Simulation summary

tetragonal GdIr2Ga2 (space group I4/mmm, tetragonal)
functional: DFT-r2SCAN
lowest ω_opt(Γ) (< 0 if imaginary): 78.83 1/cm

ScZrRuFe (space group F-43m)
functional: MN12-L
DOS within ~0.2 eV of E_F: 0.432 states/eV per atom
average v_F: 6.353 10⁵ m/s

rhombohedral In3GaAlN5 (space group R3m, rhombohedral)
functional: PBEsol0+SOC
computed smallest valence-to-conduction band gap at the same k-point: 1.871 eV

tetragonal Mg3Hf2Ru (space group P4/mmm, tetragonal)
functional: HSE12+SOC
computed band-gap energy: 0.00 eV

CsAcTeSe (space group R3m)
functional: r²SCAN+D3(BJ)-ATM
static ε_r: 10.7

cubic Y6Al2C (space group Fm-3m, cubic)
functional: DFT-PBEsol
remark: without LO-TO splitting
highest phonon wavenumber at q = 0 (without LO–TO splitting): 452 1/cm

tetragonal Ti2IrSi3 (space group P4/mmm, tetragonal)
functional: DFT-HSE06
DOS within ~0.2 eV of E_F: 0.398 states/eV per atom

monoclinic Na2PdO3 (space group C2/m, monoclinic)
functional: PBEsol+DMFT
maximum dynamically screened moment of a d shell in the paramagnetic state: 0.030 μ_B
max. d-shell μ_inst: 1.111 μ_B

Heusler NbCo2Al (space group Fm-3m)
functional: DFT-PBEsol
lowest ω_opt(Γ) (< 0 if imaginary): 211.9 1/cm

cubic Sc2CdIn (space group Fm-3m, cubic)
functional: SevenNet-0 (machine-learned potential)
E_f: -0.41 eV per atom

orthorhombic B5N3PAs (space group Imm2, orthorhombic)
functional: PET-OMAD-S (machine-learned potential)
G_Hill: 178.8 GPa
VRH Young's modulus: 432.0 GPa
Hill-averaged Poisson ratio: 0.208
calculated Vickers hardness (empirical relation): 27.00 GPa
longitudinal sound speed in the polycrystalline material: 10.92 km s⁻¹
speed of sound (shear waves, polycrystal): 6.631 km s⁻¹

tetragonal lithium aluminum iodide (space group I-4, tetragonal), (100) biaxial strain, ε = -1%
functional: r²SCAN+D3(BJ)-ATM
volume per atom: 38.7 Å³ per atom